Computed values

Within PBEsol on r²SCAN geometries, a Zn dopant on a N site (ZnN) in TiTaN2 (I41/amd) (an ordered alloy) (remark: not checked against measurements) is found to have a solution energy of Zn relative to bulk Zn and N2 of 6.78 eV.